{"compound": "Bi2RuFeO6", "space_group": "R3, No. 146", "method": "PBE", "V/N [Å3/atom]": 12.8}
{"compound": "Si4GeSn3", "space_group": "P2", "system": "-1% biaxial strain in the (001) plane", "method": "r²SCAN+rVV10", "calculated band gap [eV]": 0.00}
{"compound": "MnP-type FeAs", "method": "PBE", "E_f [eV/atom]": -0.23, "experimental value": "formation enthalpy -43.51 kJ/mol (westerveldite, 298.15 K)"}
{"compound": "LaYGeI2", "system": "sheet", "method": "PW91+SOC", "calculated band gap [eV]": 0.26}
{"compound": "B19 WIr", "space_group": "Pmma", "method": "r2SCAN", "E_f [eV/atom]": -0.29}
{"compound": "Zn2SnGeO6", "space_group": "R3, No. 146", "system": "+3% uniaxial strain parallel to [0001]", "method": "PBEsol+D3(BJ)", "conduction-band effective mass [m₀]": 0.19}
{"compound": "NaBiTe2", "space_group": "P4/mmm, No. 123", "method": "PBE", "remark": "without LO-TO splitting", "highest optical phonon frequency at Γ [cm^-1]": 179}
{"compound": "TaNbMo", "space_group": "P3m1", "method": "MACE-MPA-0 (machine-learned potential)", "arithmetic mean of the Voigt and Reuss shear moduli [GPa]": 55.46, "E_VRH [GPa]": 154.1, "elastic constant C11 [GPa]": 313.4, "elastic constant C12 [GPa]": 195.4, "elastic constant C13 [GPa]": 209.5, "elastic constant C33 [GPa]": 251.9}
{"compound": "ZnPtF6", "space_group": "R-3, No. 148", "method": "vdW-DF-cx", "conduction-band effective mass [m₀]": 2.99}
{"compound": "CsGaF4", "space_group": "I-4m2, No. 119", "method": "PBEsol", "elastic constant C33 [GPa]": 21.45, "elastic constant C44 [GPa]": 7.92}
{"compound": "VSe2", "system": "two-dimensional (2D) nanosheet", "method": "r2SCAN", "remark": "doubtful", "workfunction [eV]": 4.96}
{"compound": "Ti2TaNbRu4", "space_group": "P4/mmm", "method": "r2SCAN", "E_f [eV/atom]": -0.57}
{"compound": "ZnSb2TiS6", "space_group": "R3", "method": "PBEsol", "V/N [Å3/atom]": 21.1}
{"compound": "K2NaV3O9", "space_group": "Pm", "method": "PBE+U", "largest local spin magnetic moment μ_spin [μ_B]": 0.000}
{"compound": "full-Heusler Co2FeSi", "method": "r2SCAN", "remark": "doubtful", "density of states N(E) averaged over approximately E_F ± 0.2 eV [states/eV per atom]": 0.188, "spin polarisation of the electronic states near the Fermi level [%]": 51.68}
{"compound": "TaAlCSi", "space_group": "R3m, No. 160", "method": "PET-OMat-S (machine-learned potential)", "E_f [eV/atom]": -0.17}
{"compound": "PtAgCu4", "space_group": "Cm, No. 8", "method": "EAM (force field)", "min. optical phonon freq. at Γ (imag. as negative) [cm^-1]": 95.57}
{"compound": "SnSi2Ge3", "space_group": "I-4m2", "system": "+1% biaxial strain in the (001) plane", "method": "PET-OMat-S (machine-learned potential)", "V/N [Å3/atom]": 24.6}
{"compound": "Li2InCd", "space_group": "Fm-3m, No. 225", "system": "at p = 2 GPa", "method": "PET-OMat-S (machine-learned potential)", "arithmetic mean of the Voigt and Reuss shear moduli [GPa]": 22.45, "E_VRH [GPa]": 56.51, "elastic constant C11 [GPa]": 49.36, "elastic constant C12 [GPa]": 33.83, "elastic constant C44 [GPa]": 44.07, "Poisson's ratio (Voigt–Reuss–Hill average)": 0.259}
{"compound": "GaB2AsSb2", "space_group": "P3m1", "method": "PET-OMat-S (machine-learned potential)", "E_f [eV/atom]": 0.33}
{"compound": "Ba2TiVS6", "space_group": "P-3m1, No. 164", "system": "biaxial ε_∥ = -1%, (0001) plane", "method": "PBEsol", "calculated band gap [eV]": 0.00}
{"compound": "HFeSe2", "space_group": "Pnnm, No. 58", "method": "LDA", "maximum first-shell bond length around selenium [angstrom]": 1.699}
{"compound": "CsSn4As3", "space_group": "P4/mmm, No. 123", "method": "LDA", "density of states N(E) averaged over approximately E_F ± 0.2 eV [states/eV per atom]": 0.308}
{"compound": "InGa3S4", "space_group": "P3m1, No. 156", "method": "PET-OMat-S+D3(BJ) (machine-learned potential)", "arithmetic mean of the Voigt and Reuss shear moduli [GPa]": 21.09, "E_VRH [GPa]": 52.31, "elastic constant C11 [GPa]": 100.7, "elastic constant C12 [GPa]": 28.30, "elastic constant C13 [GPa]": 10.80, "elastic constant C33 [GPa]": 39.13}